Computed values

We ran HSE06@PBE on monoclinic ordered Ge₀.₅Si₂.₅N₄ (space group Pm) and found that its calculated maximum bandgap in the neighbourhood of the Fermi energy is 5.634 eV and its calculated energy of the lowest unoccupied state relative to the highest occupied state is 5.634 eV.